DFT results

When an O2_i molecule in a-In-Ga-Zn-O at an In:Ga:Zn atomic ratio of 4:2:3 (εF at the CBM, chemical potential taken from O2 gas) is calculated with HSE06 (relaxed in HSE06) (remark: a learned potential made the glass; not checked against measurements, and a related check on crystals missed; without dispersion), the standard deviation of the formation energy across sites adjacent to voids in charge state 0 is 0.34 eV.
We ran r2SCAN on HSE06 geometries on a Ga–Mn defect pair (Ga_{Si}–Mn_{i}) in diamond cubic silicon in Fd-3m, cubic (charge +1, spin 5/2, about C3v symmetry, nucleus: Mn with 1 Ga at 2.47 Å and 9 Si at 2.52 to 2.82 Å, part of the defect and with the most spin) (remark: not checked against measurements) and found that its CQ(⁵⁵Mn) is -12.9 MHz.
When a Zn atom (neighbours O at 1.85, 1.93 and 2.28 Å; H at 1.64 Å; nearest metal Zn at 2.63 Å; 1.64 Å from the defect) at an O vacancy holding one H (charge -1; as H on metal; the missing O was bonded to 1 In, 1 Ga and 2 Zn; nearest metals Zn at 1.8 Å, Zn at 1.9 Å, Ga at 2.1 Å, In at 2.4 Å and In at 3.4 Å) in amorphous In-Ga-Zn oxide (In:Ga:Zn = 2:3:1) is calculated with r²SCAN (remark: not checked against measurements; a learned potential made the glass; metals trap two of the electrons, and in HSE06 such forms are almost never as stable as charge +1; without the cell's charged background, about 0.2 eV higher per unit of positive charge; with the core hole its sign may differ), the Zn 1s binding energy shift without final-state effects, relative to the Zn average in the defect-free film is 0.85 eV and the initial-state zinc 1s core-electron binding energy minus that of the same atom without the defect is 0.86 eV.
We ran optB88-vdW on rev-vdW-DF2 geometries on an ordered monolayer of the phosphonic acid C2H7O3P (R-PO(OH)2 → RPO3H* + H*, R = ethyl, H* on a surface anion) on bare AlN(10-10) (remark: not checked against measurements; a small difference, which magnifies errors; at one density or more, protons moved, so the layer isn't quite the equation's product; at one density or more, the molecules pull a cation off the surface, and may etch it) and found that its differential reaction energy per molecule from 3.24 to 4.32 molecules/nm² (negative = favorable) is -3.3 eV.
We ran HSE06-D3(BJ)//r2SCAN+rVV10 on the etch step CHF3(g) → CHF2 (on 1 P) + F (on 1 In) (CHF3 breaking its C-F bond) on (110)-oriented InP with a clean surface (1.47 nm² supercell) (remark: not checked against measurements) and found that its adsorption energy of the reactant in the initial state, negative when bound is -0.32 eV and its energy of reaction, separated reactants to product is -0.70 eV.
When the band of the antisymmetric Al-O stretch of O bonded to two Al and Hf (mixed with the skeletal bend at Al bonded to six O; antisymmetric Al-O stretch of OH bonded to two Al; one mode per cell) at the reacting site after the step O-H* + Hf(OMe)4 → O-Hf(OMe)3* + MeOH on hydroxylated (0001) surface of α-Al2O3 at a bridging OH coverage of 15.3 nm⁻² (1.4 nm² surface cell) is calculated with r2SCAN+rVV10 (remark: such values missed their lab check in r2SCAN+rVV10; the product may have lower forms; less sure, as it couples to atoms that were held), the harm. freq. is 636 cm^-1 and the harmonic frequency with H replaced by D is 626 cm^-1.
We ran rev-vdW-DF2 on Al(CH3)2Cl adsorbed on Al/Sc-terminated Al3Sc(111) precovered with 2.5 (MeCp) per nm² (supercell area of 2.03 nm²) (remark: this method missed its lab check on clean surfaces; the surface itself rearranges; the layer rearranges into a higher form than its reference, and a lower one may exist; an adsorbed state may be short-lived; may include a further rebuilding of the surface; the clean surface's cell may differ in width) and found that its E_ads − E_ads(clean surface), positive if weaker is 0.51 eV.
When an ordered monolayer of the phosphonic acid C12H27O3P (R-PO(OH)2 → RPO3H* + ½ H2, R = dodecyl) on bare θ-TaN(0001), ending in Ta (3.84 molecules/nm², 2 per cell) is calculated with rev-vdW-DF2 (remark: a head's P has sunk onto the metal, so it's no plain phosphonate; a packing with broken molecules is lower, so the layer may not last; a proton has passed between the heads, so the equation gives their average form), the number of gauche defects in the chains is 0 per cell, the average number of molecule–surface bonds is 3 per molecule and the average distance from the adsorbate's O to the surface Ta atoms it is bonded to is 2.12 Å.
We ran PBEsol on HSE06 geometries on a Mg–Cu defect pair (Mg_{Hf}–Cu_{i}) in baddeleyite-type hafnium oxide (charge 0, spin 1/2, about C1 symmetry, nucleus: Cu with 4 O at 1.90 to 1.95 Å, 1 Mg at 2.46 Å and 1 Hf at 2.65 Å, part of the defect and with the most spin) (remark: transition-metal guests' couplings missed their lab check; much of the isotropic part may be the PAW potential's error; the orbital term is left out, and may be large) and found that its ⁶³Cu isotropic hyperfine constant is -227 MHz.
When a freestanding ZrO2 membrane with (211) faces and 5 cation layers, derived from the antipolar orthorhombic Pbca polymorph ((a, b, c) = (10.1, 5.3, 5.1) Å for indexing, 2:1 F-for-O exchange on both faces, 4 O replaced per face per 91 Å² cell) is calculated with r2SCAN+rVV10 (remark: not checked against measurements), the average cation–F bond length for surface F coordinated to 1 cation is 1.91 Å, the mean q_Bader of surface F bound to 1 cation is -0.69 e, the mean d(M–F_2c) at the surface is 2.16 Å, the Bader partial charge averaged over surface fluorine atoms bridging 2 cations is -0.76 e, the mean d(M–F_3c) at the surface is 2.31 Å and the Bader partial charge averaged over surface fluorine atoms bridging 3 cations is -0.80 e.
When a Si atom (in C3H9Si; bonded to 3 C, and to Al of the surface) of the adsorbed product of the step SiHMe3 → SiMe3* + H* on clean Al(111) (θ = 0.91 nm⁻²) is calculated with r2SCAN ΔSCF on r2SCAN+rVV10 geometries (remark: not checked against measurements; the product may have lower forms), the core-level Si 2p3/2 binding-energy shift (relative to Si bonded to H and 3 C in gaseous SiHMe3, after adding the adsorbate-free surface's work function) is -2.58 eV, the initial-state part of the Si 2p3/2 shift (relative to Si bonded to H and 3 C in gaseous SiHMe3, after adding the adsorbate-free surface's work function) is 0.24 eV and the final-state (screening) part of the Si 2p3/2 shift (relative to Si bonded to H and 3 C in gaseous SiHMe3, after adding the adsorbate-free surface's work function) is -2.82 eV.
We ran LAK on r2SCAN geometries on an O atom (bonded to 2 Ga and 1 Zn at 1.83 to 1.95 Å) (the 3rd highest in coupling of 4 such) in a-GaZnO (Ga:Zn = 2:1) (sample 6, generated by quenching, no defect introduced) (remark: such values missed their lab check; a learned potential made the glass) and found that its NQCC C_Q for ¹⁷O is 4.91 MHz.
When P-substituted ZnSe (F-43m, Se-site dopant fraction 6.25%, dopant concentration 1.4×10²¹ cm⁻³) (periodic dopants in charge state q = 0, undoped lattice parameters from r2SCAN, w/o SOC) is calculated with r²SCAN (remark: not checked against measurements), the p/NA is 1.
We ran HSE06 on r2SCAN geometries on an O atom (bonded to 1 Ga and 3 Zn; 3.34 Å from the defect) at interstitial H (charge -1; as a hydroxyl; nearest metals Ga at 2.5 Å, Zn at 2.6 Å, Zn at 2.8 Å, Zn at 2.8 Å and Ga at 3.1 Å) in amorphous Ga-Zn oxide (Ga:Zn = 1:1) (remark: such values missed their lab check; a learned potential made the glass; metals trap two of the electrons; includes a lasting rearrangement of the glass; the sign means little, as η is near 1) and found that its NQCC C_Q for ¹⁷O is 1.74 MHz.
When Re randomly substituted for Ti in orthorhombic titanium disilicide in Fddd, orthorhombic (defect-to-lattice-site ratio 2.9:100, corresponding to 9% of the titanium positions) is calculated with LDA on PBEsol geometries, the N(EF) is 0.27 states/(eV atom).
When amorphous indium yttrium oxide (In:Y = 5:1 in atomic ratio) with interstitial hydrogen (charge state -1, H forms a hydroxyl on an O with two In neighbours (2.13, 2.16 Å) and one Y (2.37 Å), nearest other O 1.53 Å from H) is calculated with r²SCAN (remark: a learned potential made the glass; this method's wavenumbers just missed their lab check), the harmonic O–H bond-stretching wavenumber is 2646 cm^-1, the length of the O–H bond is 1.018 Å and the Bader net charge on hydrogen is 0.62 e.